Simulation summary

When CuInSn (R-3m, No. 166) is calculated with HISS+SOC, the DOS within ~0.2 eV of EF is 0.351 states/eV per atom. We ran DFT (LDA) on ScTe₂ (Immm, No. 71) (+0.5% axial strain in the [010] direction) and found that its DOS within ~0.2 eV of EF is 0.345 states/eV per atom. We ran rSCAN on ScSi₂ (P6/mmm, No. 191) and found that its DOS within ~0.2 eV of EF is 0.569 states/eV per atom and its mean Fermi speed is 6.494 10⁵ m/s. When Y₄PdAu₂Zn (R-3m, No. 166) (+1% axial strain in the [11-20] direction) is calculated with DFT-PBEsol, the DOS within ~0.2 eV of EF is 0.607 states/eV per atom, the total energy per atom referenced to zero strain is 0.600 meV atom⁻¹ and the σ_uniaxial (tensile > 0) is 0.887 GPa. When CoAg₂Cu₂ (I4/mmm, No. 139) ((001) in-plane biaxial strain of +2%) is calculated with DFT-r2SCAN, the DOS within ~0.2 eV of EF is 0.393 states/eV per atom, the spin polarization near EF is -29.12 %, the largest atomic spin magnetic moment is 1.856 μ_B, the μ_orb of the most magnetic element is 0.084 μ_B, the total energy per atom referenced to zero strain is 2.401 meV atom⁻¹ and the mean in-plane normal stress in the tension-positive convention is 1.274 GPa. When PdAu4Ag (F-43m) is calculated with MS-B86bl, the DOS within ~0.2 eV of EF is 0.325 states/eV per atom. When Au₂AgSn₄ (R-3m, No. 166) (P = 6 GPa) is calculated with DFT-PBEsol, the DOS within ~0.2 eV of EF is 0.375 states/eV per atom. We ran PBEsol+SOC on Mg₆MnAs₂ (P-62m, No. 189) (+1.5% axial strain in the [0001] direction) and found that its DOS within ~0.2 eV of EF is 0.617 states/eV per atom, its largest atomic spin magnetic moment is 3.408 μ_B and its largest orbital moment magnitude on any atom is 0.031 μ_B. When Cu2Co2In3Sn (Pmm2) (on the lattice of Cu2Au2In3Sn) is calculated with DFT (LDA), the DOS within ~0.2 eV of EF is 0.885 states/eV per atom, the spin polarization near EF is -48.26 % and the largest atomic spin magnetic moment is 1.319 μ_B. When Cu₇Sn₃ (C2/m, No. 12) (-1.5% axial strain in the [001] direction) is calculated with DFT-PBEsol, the DOS within ~0.2 eV of EF is 0.315 states/eV per atom. When Ca₂LaPt₂PdGa₃ (Amm2, No. 38) (P = 3 GPa) is calculated with SG4, the DOS within ~0.2 eV of EF is 0.547 states/eV per atom. When TiCu₂Ga (Fm-3m, No. 225) is calculated with AM05+SOC, the DOS within ~0.2 eV of EF is 0.415 states/eV per atom. When Zr₆AlSnC₂ (Fm-3m, No. 225) (at the lattice parameters of Ti₆AlSnC₂) is calculated with r2SCAN+rVV10, the DOS within ~0.2 eV of EF is 0.347 states/eV per atom. When Cr₃Ga (Pm-3n, No. 223) is calculated with rSCAN, the DOS within ~0.2 eV of EF is 0.677 states/eV per atom. When Pt₂Al₃ (P-3m1, No. 164) (under +2.25% shear between [0001] and [1-100]) is calculated with DFT-r2SCAN, the DOS within ~0.2 eV of EF is 0.165 states/eV per atom, the total energy per atom referenced to zero strain is 2.167 meV atom⁻¹ and the τ is 1.972 GPa. When NbV₂Ge₆ (C222, No. 21) ((010) in-plane biaxial strain of -2.25%) is calculated with DFT-r2SCAN, the DOS within ~0.2 eV of EF is 0.488 states/eV per atom, the total energy per atom referenced to zero strain is 19.11 meV atom⁻¹ and the mean in-plane normal stress in the tension-positive convention is -9.127 GPa.